Simulation summary

With SevenNet-0 (machine-learned potential), we obtain for Te substituting for Sn in pyrite-type SnO2 (Pa-3) (1 in 8) a substitution energy of 2.37 eV.
With PET-OMat-S (machine-learned potential), we obtain for germanium-site boron in Mg2GeO4 (Fd-3m) (sublattice concentration 1/8) a substitution energy of 2.01 eV.
With DFT (r2SCAN), we obtain for chromium-site tungsten in Cr2Mo (Fd-3m) (sublattice concentration 1/16) a substitution energy of 0.29 eV.
Calculations on N substituting for S in 2H-SnS2 (P-3m1) (1 in 18) with SevenNet-0+D3(BJ) (machine-learned potential) yield a substitution energy of 2.44 eV.
Calculations on Sn substituting for Al in Al2C (P-3m1) (1 in 18) with DFT (r2SCAN) (remark: doubtful) yield a substitution energy of 1.72 eV.
With hybrid DFT (HSE06), we obtain for mercury-site copper (next to 3 S and 1 Te) in Hg2Cd2S3Te (Pm) (sublattice concentration 1/8) (remark: doubtful: it includes the strain energy of another functional's geometry) a substitution energy of 0.58 eV.
With DFT (r2SCAN), we obtain for selenium-site phosphorus in Al2ZnSe4 (I41/amd) (sublattice concentration 1/32) (remark: doubtful: it includes the strain energy of another functional's geometry) a substitution energy of 2.26 eV.
Calculations on potassium-site hafnium in MgZn2-type Ag2K (sublattice concentration 1/12) with r²SCAN+D3(BJ)-ATM+SOC (remark: doubtful: it includes the strain energy of another functional's geometry) yield a substitution energy of 2.02 eV.
With hybrid DFT (HSE06), we obtain for tantalum-site tungsten in Pd3Ta2 (I4/mmm) (sublattice concentration 1/10) a substitution energy of 0.80 eV.
Calculations on zirconium-site tantalum in PbZr2Ba3O9 (P-3m1) (sublattice concentration 1/6) with DFT (PBEsol) yield a substitution energy of 1.56 eV.
Calculations on Ga substituting for Ge (site 4 of 6) in SnGe3Si (Cm) (1 in 18) with PET-MAD-S 1.6 (machine-learned potential) yield a substitution energy of -0.31 eV.
With MS-B86bl, we obtain for Nb substituting for Zr in Hf2Zr2Al3 (P6/mmm) (1 in 12) (remark: doubtful: it includes the strain energy of another functional's geometry) a substitution energy of 0.69 eV.
Calculations on magnesium-site indium in ilmenite-type MgGeO3 (R-3) (sublattice concentration 1/8) with rSCAN (remark: doubtful: it includes the strain energy of another functional's geometry) yield a substitution energy of 5.64 eV.
With SevenNet-l3i5+D3(BJ) (machine-learned potential), we obtain for selenium-site sulfur (site 1 of 3) in ordered Cd0.75Hg0.25Se (Pmn21) (sublattice concentration 1/16) a substitution energy of -0.21 eV.
With r²SCAN+D3(BJ), we obtain for iodine-site chlorine (2-fold site) in Bi6PbPtI12 (R-3) (sublattice concentration 1/24) a substitution energy of -0.45 eV.
Calculations on antimony-site tellurium (site 5 of 6) in AlGa5Sb6 (Pm) (sublattice concentration 1/12) with TM (remark: doubtful: it includes the strain energy of another functional's geometry) yield a substitution energy of 0.28 eV.